Relaxed structures from a DFT study of Be on Al's site at the Al core of the perfect 60° dislocation in AlAs (F-43m)

They can include metastable forms and reference structures, such as a clean host or a free molecule. Learned potentials proposed many of the starting structures, and made any amorphous part.

The defect in the dipole's cell (Al287As288Be, net moment 1 μB), relaxed in r2SCAN:
576
Lattice="18.933 -19.7561 -0.9002 22.6942 19.7561 0.4501 0 0 16.0645" pbc="T T T"
As 24.872 -0.426 -0.268
As 23.03 -3.702 -0.021
Al 18.337 -2.867 -0.029
Al 25.338 -2.862 -0.018
As 20.887 -6.987 0.149
Al 23.196 -6.166 0.118
As 16.095 -3.738 0.07
As 30.302 -3.488 0.117
As 20.653 -16.874 0.223
Al 23.032 -16.04 0.215
As 23.2 -13.571 0.236
Al 25.562 -12.779 0.244
As 25.615 -10.287 0.215
Al 27.958 -9.456 0.246
Al 20.943 -9.449 0.216
As 27.958 -6.94 0.173
Al 16.272 -6.18 0.223
Al 30.293 -6.035 0.225
Al 16.135 -16.027 0.287
As 16.287 -13.578 0.341
Al 18.595 -12.738 0.273
As 18.636 -10.281 0.271
Al 14.076 -9.475 0.398
As 14.014 -7.049 0.404
Al 11.623 -3.003 0.433
As 11.116 -0.623 0.357
As 11.789 -10.288 0.526
Al 32.752 -2.756 0.478
Al 9.461 -6.37 0.636
As 40.437 -0.434 0.63
Al 30.509 0.779 0.639
As 7.142 -7.059 0.746
Al 35.889 0.548 0.695
As 9.449 -3.987 0.764
As 33.087 -0.26 0.846
As 36.498 2.921 0.814
Al 5.159 -2.842 0.899
Al 34.499 7.06 0.916
Al 32.231 3.955 0.968
As 32.192 6.352 1.023
As 5.734 -0.427 1.092
Al 8.178 0.341 1.089
Al 1.194 0.45 1.067
As 8.853 2.758 1.137
As 30.003 3.106 1.142
Al 29.849 10.285 1.125
Al 11.361 3.461 1.248
As 11.333 6.008 1.228
Al 27.594 7.084 1.209
As 13.675 9.451 1.237
As 27.547 9.507 1.224
Al 25.501 3.729 1.348
As 25.344 6.179 1.303
Al 13.666 6.93 1.294
As 20.685 9.45 1.333
Al 16.019 10.279 1.308
Al 22.994 10.289 1.307
As 23.046 12.749 1.339
As 16.083 12.77 1.312
Al 25.352 13.61 1.3
As 16.26 2.846 1.422
As 18.419 6.156 1.366
Al 20.73 6.985 1.359
Al 18.443 13.571 1.356
As 18.637 16.04 1.419
As 25.529 16.064 1.382
Al 21.015 16.883 1.427
As 14.419 -0.521 1.524
As 23.249 2.859 1.458
Al 18.571 3.688 1.452
Al 16.667 0.394 1.625
As 21.39 -0.431 1.711
As 28.542 -0.323 1.674
Al 23.663 0.421 1.697
As 19.527 -3.706 2.002
As 26.629 -3.643 2.029
Al 21.809 -2.871 1.959
As 24.408 -6.971 2.141
Al 19.711 -6.161 2.149
Al 14.918 -2.908 2.059
Al 28.966 -2.755 2.059
Al 19.541 -16.032 2.237
Al 22.053 -12.739 2.245
As 22.109 -10.269 2.226
Al 24.44 -9.452 2.214
As 17.429 -7.004 2.231
Al 26.735 -6.129 2.16
As 17.201 -16.897 2.279
As 19.722 -13.571 2.273
As 29.124 -10.33 2.27
Al 17.495 -9.453 2.285
As 31.478 -6.897 2.265
Al 15.191 -12.73 2.368
As 15.207 -10.293 2.394
Al 12.864 -6.257 2.429
Al 33.852 -6.121 2.405
As 12.739 -3.839 2.422
As 33.995 -3.625 2.447
Al 36.43 -2.863 2.519
Al 10.633 -9.528 2.557
As 10.605 -7.126 2.619
Al 39.342 0.436 2.632
As 36.921 -0.422 2.656
Al 6.052 -6.214 2.776
Al 8.443 -3.101 2.809
Be 33.102 0.829 2.819
As 6.129 -3.78 2.883
As 33.208 2.997 2.947
Al 35.476 3.812 2.855
As 35.588 6.232 2.912
As 9.009 -0.729 3.112
As 2.277 -0.409 3.065
Al 4.664 0.442 3.096
As 5.237 2.871 3.12
Al 7.675 3.627 3.142
Al 31.038 7.101 3.053
As 31.002 9.51 3.11
Al 28.831 3.85 3.163
As 7.787 6.12 3.157
As 28.76 6.275 3.181
Al 10.162 6.899 3.219
Al 12.51 10.327 3.227
Al 26.415 10.32 3.242
As 12.668 2.733 3.286
As 14.89 6.13 3.323
Al 24.187 7.004 3.314
As 17.195 9.451 3.323
As 24.132 9.458 3.307
Al 19.526 10.273 3.341
As 26.441 12.758 3.294
Al 13.132 0.268 3.433
As 26.643 2.9 3.365
Al 14.998 3.643 3.393
Al 22.069 3.704 3.449
As 21.901 6.161 3.37
Al 17.221 6.97 3.362
As 19.59 12.742 3.36
Al 21.921 13.58 3.356
As 22.12 16.041 3.423
Al 24.461 16.915 3.404
As 19.785 2.863 3.48
Al 27.203 0.509 3.615
As 17.897 -0.435 3.676
As 24.938 -0.413 3.711
Al 20.171 0.415 3.676
As 23.039 -3.693 3.995
Al 18.337 -2.867 3.987
Al 25.349 -2.854 3.994
Al 23.201 -6.16 4.134
As 16.095 -3.739 4.086
As 30.352 -3.438 4.141
As 20.655 -16.873 4.235
Al 23.033 -16.038 4.229
As 25.621 -10.28 4.23
Al 20.945 -9.447 4.232
As 20.891 -6.983 4.164
As 27.974 -6.923 4.188
Al 16.27 -6.181 4.239
Al 30.309 -5.996 4.245
Al 16.123 -16.044 4.301
As 23.203 -13.568 4.251
Al 25.564 -12.774 4.259
Al 18.595 -12.742 4.29
As 18.638 -10.283 4.287
Al 27.964 -9.445 4.261
As 16.289 -13.59 4.359
Al 14.072 -9.478 4.416
As 14.012 -7.051 4.421
Al 11.622 -3.003 4.449
Al 32.866 -2.717 4.446
As 11.116 -0.623 4.375
As 11.783 -10.291 4.547
As 40.436 -0.431 4.623
As 33.434 -0.283 4.648
Al 9.46 -6.371 4.652
Al 35.875 0.454 4.695
As 7.141 -7.06 4.761
As 9.448 -3.987 4.78
As 36.508 2.861 4.818
Al 5.158 -2.842 4.915
Al 34.488 7.056 4.941
Al 32.206 3.925 4.991
As 32.181 6.33 5.035
As 5.734 -0.427 5.107
Al 8.178 0.342 5.105
Al 1.193 0.45 5.072
Al 29.848 10.283 5.138
As 8.853 2.758 5.153
As 29.949 3.112 5.162
As 11.334 6.009 5.245
Al 27.598 7.073 5.196
As 27.549 9.498 5.228
Al 11.362 3.461 5.264
As 25.343 6.181 5.316
Al 13.667 6.932 5.311
As 13.676 9.454 5.253
As 20.685 9.45 5.348
Al 16.019 10.285 5.32
Al 22.993 10.289 5.322
As 16.081 12.778 5.318
Al 25.351 13.611 5.316
As 16.26 2.846 5.437
Al 25.486 3.733 5.373
As 18.419 6.156 5.381
Al 20.729 6.986 5.375
As 23.045 12.75 5.355
Al 18.442 13.578 5.366
As 18.633 16.048 5.422
As 25.528 16.066 5.399
Al 21.014 16.886 5.436
As 14.419 -0.521 5.54
As 23.24 2.858 5.468
Al 18.571 3.688 5.465
Al 16.666 0.394 5.639
As 21.398 -0.431 5.71
As 28.303 -0.373 5.723
Al 23.675 0.421 5.674
As 19.527 -3.705 6.016
As 26.631 -3.656 6.045
Al 21.809 -2.871 5.972
Al 14.918 -2.908 6.074
Al 28.976 -2.77 6.088
Al 30.252 0.933 6.139
As 22.11 -10.27 6.242
Al 24.44 -9.454 6.229
As 17.429 -7.003 6.246
As 24.407 -6.975 6.156
Al 19.711 -6.161 6.164
Al 26.734 -6.136 6.175
As 17.212 -16.899 6.291
Al 19.546 -16.032 6.251
As 19.725 -13.572 6.289
Al 22.055 -12.739 6.26
As 29.126 -10.326 6.285
Al 17.496 -9.453 6.3
As 31.482 -6.891 6.28
Al 15.195 -12.73 6.381
As 15.209 -10.293 6.409
Al 12.864 -6.256 6.446
Al 33.857 -6.12 6.42
As 12.739 -3.838 6.438
As 34.016 -3.63 6.457
Al 36.451 -2.86 6.541
Al 10.632 -9.525 6.574
As 10.604 -7.123 6.636
Al 39.376 0.43 6.646
As 36.998 -0.434 6.655
Al 6.05 -6.214 6.791
Al 8.441 -3.101 6.826
Al 32.672 0.71 6.806
As 6.127 -3.779 6.9
Al 35.528 3.796 6.852
As 35.597 6.222 6.925
As 33.242 3.072 6.983
As 9.007 -0.728 7.13
As 2.274 -0.406 7.076
Al 4.662 0.443 7.109
As 5.237 2.872 7.134
Al 31.038 7.103 7.064
As 31.002 9.513 7.124
Al 7.674 3.628 7.157
Al 28.787 3.925 7.161
As 7.788 6.121 7.173
As 28.742 6.33 7.204
Al 10.163 6.901 7.234
Al 12.511 10.331 7.242
As 12.669 2.733 7.303
As 14.891 6.13 7.339
Al 24.187 7.007 7.33
As 17.195 9.452 7.336
As 24.131 9.46 7.323
Al 26.417 10.314 7.252
As 26.44 12.754 7.308
Al 13.132 0.268 7.45
As 26.625 2.903 7.39
Al 14.999 3.643 7.409
As 21.902 6.161 7.385
Al 17.222 6.971 7.377
Al 19.526 10.276 7.356
As 19.587 12.746 7.373
Al 21.919 13.583 7.371
As 22.116 16.045 7.437
Al 24.458 16.918 7.419
As 19.782 2.863 7.495
Al 22.065 3.702 7.465
As 17.9 -0.435 7.687
As 24.831 -0.436 7.745
Al 20.174 0.415 7.682
Al 27.057 0.484 7.672
As 23.03 -3.705 8.01
Al 18.336 -2.868 8.001
Al 25.339 -2.868 8.008
Al 23.196 -6.169 8.15
As 16.094 -3.739 8.101
Al 23.035 -16.038 8.245
As 25.622 -10.281 8.246
Al 20.944 -9.451 8.248
As 20.887 -6.988 8.18
As 27.975 -6.925 8.205
As 30.363 -3.435 8.167
As 20.66 -16.873 8.251
Al 16.14 -16.046 8.316
As 23.204 -13.568 8.267
Al 25.565 -12.774 8.275
Al 18.597 -12.743 8.305
As 18.638 -10.285 8.302
Al 27.965 -9.446 8.277
Al 16.27 -6.182 8.254
Al 30.312 -6 8.262
As 16.293 -13.591 8.373
Al 14.072 -9.479 8.431
As 14.012 -7.052 8.436
As 11.115 -0.622 8.391
Al 11.622 -3.002 8.465
Al 32.897 -2.766 8.475
As 11.784 -10.295 8.56
As 40.458 -0.432 8.646
Al 9.46 -6.369 8.668
As 33.607 -0.379 8.747
Al 35.978 0.436 8.692
As 7.141 -7.059 8.776
As 9.448 -3.986 8.796
As 36.531 2.856 8.836
Al 5.154 -2.841 8.931
Al 32.188 3.952 9.011
Al 34.49 7.05 8.951
As 5.725 -0.425 9.125
Al 8.172 0.343 9.122
Al 1.203 0.45 9.092
As 29.925 3.133 9.145
As 32.174 6.351 9.058
As 8.851 2.758 9.169
Al 27.586 7.088 9.23
Al 29.847 10.285 9.153
Al 11.361 3.461 9.28
As 11.333 6.009 9.26
As 25.336 6.184 9.337
Al 13.667 6.931 9.326
As 13.676 9.452 9.267
As 27.544 9.51 9.25
Al 16.02 10.281 9.336
Al 22.993 10.292 9.34
As 16.083 12.772 9.334
Al 25.349 13.611 9.331
Al 25.474 3.737 9.396
As 18.42 6.158 9.398
Al 20.731 6.987 9.392
As 20.684 9.454 9.366
As 23.041 12.754 9.373
Al 18.443 13.574 9.386
As 18.641 16.041 9.446
As 25.522 16.067 9.416
As 16.263 2.846 9.454
As 23.229 2.86 9.49
Al 18.574 3.689 9.485
Al 21.019 16.888 9.456
As 14.423 -0.52 9.555
As 21.363 -0.438 9.735
As 28.276 -0.379 9.719
Al 16.671 0.394 9.654
Al 23.625 0.42 9.714
As 19.522 -3.711 10.032
Al 21.802 -2.877 9.988
Al 30.267 0.902 9.983
As 26.623 -3.66 10.061
Al 14.919 -2.907 10.09
Al 28.964 -2.772 10.1
Al 24.439 -9.457 10.245
As 24.404 -6.979 10.172
Al 19.708 -6.165 10.18
Al 26.731 -6.141 10.19
As 17.223 -16.899 10.309
Al 19.553 -16.031 10.269
As 19.727 -13.571 10.305
Al 22.056 -12.74 10.277
As 22.109 -10.272 10.258
As 29.124 -10.331 10.301
Al 17.494 -9.456 10.315
As 17.426 -7.007 10.262
As 31.482 -6.901 10.296
Al 15.193 -12.734 10.392
As 15.207 -10.297 10.423
Al 33.861 -6.146 10.443
Al 12.864 -6.256 10.461
As 12.739 -3.838 10.454
As 34.027 -3.666 10.493
Al 10.632 -9.525 10.587
Al 36.458 -2.869 10.564
As 10.605 -7.123 10.651
As 37.036 -0.446 10.686
Al 39.399 0.428 10.671
Al 6.051 -6.214 10.807
Al 8.441 -3.1 10.841
Al 32.648 0.684 10.779
As 6.128 -3.779 10.915
Al 35.518 3.788 10.855
As 35.594 6.215 10.937
As 33.231 3.051 10.982
As 9.008 -0.727 11.144
As 2.265 -0.405 11.106
Al 4.656 0.443 11.132
Al 31.031 7.114 11.085
As 30.999 9.521 11.143
As 5.234 2.871 11.153
Al 7.673 3.627 11.174
Al 28.785 3.908 11.186
As 7.786 6.119 11.189
As 28.742 6.319 11.222
As 12.669 2.734 11.318
Al 10.162 6.898 11.25
As 24.131 9.459 11.341
Al 12.51 10.324 11.257
Al 26.415 10.321 11.274
As 26.439 12.759 11.325
As 26.62 2.895 11.406
Al 15 3.643 11.425
As 14.891 6.13 11.354
As 21.902 6.161 11.405
Al 17.221 6.974 11.395
Al 24.187 7.005 11.354
As 17.193 9.457 11.357
Al 19.524 10.278 11.375
As 19.584 12.75 11.397
Al 21.916 13.586 11.391
Al 24.453 16.918 11.44
Al 13.134 0.269 11.465
As 19.786 2.863 11.517
Al 22.071 3.703 11.493
As 22.11 16.049 11.463
As 17.896 -0.435 11.71
Al 20.168 0.415 11.713
Al 27.047 0.474 11.678
As 24.82 -0.44 11.759
As 23.022 -3.709 12.025
Al 18.336 -2.868 12.019
Al 25.329 -2.871 12.024
As 16.094 -3.739 12.118
As 20.884 -6.991 12.196
As 27.97 -6.932 12.221
Al 23.192 -6.172 12.165
As 30.352 -3.45 12.175
As 20.654 -16.873 12.274
Al 16.141 -16.043 12.326
Al 23.033 -16.039 12.265
As 23.202 -13.57 12.285
Al 25.564 -12.778 12.292
Al 18.596 -12.743 12.32
As 18.636 -10.286 12.318
As 25.619 -10.285 12.262
Al 20.942 -9.453 12.264
Al 27.963 -9.452 12.293
Al 16.27 -6.182 12.27
Al 30.307 -6.012 12.275
As 16.292 -13.59 12.386
Al 14.072 -9.478 12.445
As 11.116 -0.621 12.405
As 14.012 -7.051 12.452
Al 11.623 -3.002 12.481
Al 32.877 -2.799 12.492
As 11.784 -10.293 12.573
Al 9.461 -6.369 12.684
As 33.607 -0.411 12.722
As 40.428 -0.427 12.697
Al 35.976 0.44 12.691
As 7.142 -7.057 12.794
As 9.448 -3.986 12.811
As 36.53 2.857 12.84
Al 5.157 -2.842 12.947
Al 32.181 3.952 12.999
Al 34.488 7.054 12.959
As 5.73 -0.426 13.141
Al 8.175 0.342 13.137
Al 1.188 0.45 13.125
As 32.174 6.351 13.071
As 8.852 2.758 13.185
As 29.921 3.156 13.18
Al 27.59 7.085 13.25
Al 29.848 10.287 13.173
Al 11.361 3.46 13.296
As 11.333 6.008 13.276
Al 13.667 6.929 13.342
As 13.676 9.449 13.284
As 27.546 9.508 13.266
Al 25.351 13.611 13.349
Al 25.503 3.727 13.433
As 18.419 6.157 13.415
As 25.343 6.177 13.357
Al 20.73 6.986 13.41
As 20.685 9.452 13.381
Al 16.019 10.284 13.361
Al 22.994 10.291 13.356
As 16.077 12.778 13.371
As 23.044 12.752 13.387
Al 18.438 13.578 13.412
As 25.527 16.066 13.431
As 16.261 2.846 13.471
As 23.25 2.861 13.515
Al 18.572 3.689 13.502
As 18.624 16.05 13.487
Al 21.008 16.89 13.484
As 14.42 -0.52 13.573
As 28.245 -0.417 13.703
Al 16.668 0.394 13.674
Al 23.653 0.422 13.748
As 21.382 -0.433 13.76
As 19.524 -3.708 14.049
Al 21.805 -2.874 14.007
Al 30.202 0.909 14
As 26.605 -3.674 14.075
Al 14.919 -2.907 14.107
Al 28.942 -2.793 14.096
As 24.397 -6.985 14.188
Al 19.709 -6.163 14.197
Al 26.722 -6.151 14.205
As 17.201 -16.895 14.332
Al 19.542 -16.033 14.289
As 19.721 -13.573 14.323
Al 22.052 -12.743 14.293
As 22.105 -10.275 14.274
As 29.123 -10.332 14.318
Al 17.494 -9.454 14.331
Al 24.435 -9.462 14.261
As 17.427 -7.005 14.279
As 31.478 -6.906 14.312
Al 15.193 -12.731 14.405
As 15.207 -10.294 14.439
Al 12.866 -6.255 14.477
Al 33.846 -6.122 14.477
As 12.74 -3.837 14.47
Al 10.636 -9.523 14.603
As 33.976 -3.623 14.556
Al 36.416 -2.863 14.6
As 10.606 -7.121 14.667
Al 39.341 0.439 14.716
Al 32.668 0.714 14.689
Al 6.052 -6.214 14.825
As 36.916 -0.42 14.755
As 6.129 -3.78 14.931
Al 8.443 -3.101 14.857
Al 35.523 3.799 14.853
As 35.591 6.223 14.947
As 33.232 3.063 14.977
As 2.274 -0.408 15.12
Al 4.663 0.442 15.147
Al 31.037 7.112 15.105
As 9.008 -0.728 15.16
As 5.236 2.871 15.17
Al 7.674 3.627 15.19
Al 28.843 3.929 15.237
As 7.786 6.119 15.206
As 28.745 6.337 15.248
As 31.005 9.521 15.16
As 12.668 2.733 15.335
Al 10.162 6.897 15.267
Al 12.51 10.321 15.273
Al 26.418 10.315 15.292
As 26.442 12.754 15.341
As 26.68 2.881 15.431
Al 14.998 3.642 15.442
As 14.89 6.13 15.371
As 21.903 6.161 15.42
Al 17.221 6.97 15.411
Al 24.189 7.006 15.367
As 17.195 9.45 15.373
As 24.132 9.459 15.356
Al 19.526 10.273 15.39
As 19.589 12.743 15.41
Al 21.921 13.581 15.406
Al 13.133 0.268 15.482
As 19.786 2.863 15.532
Al 22.07 3.702 15.506
As 22.119 16.042 15.475
Al 24.459 16.916 15.454
As 17.899 -0.434 15.727
Al 20.173 0.416 15.731
Al 27.133 0.445 15.728
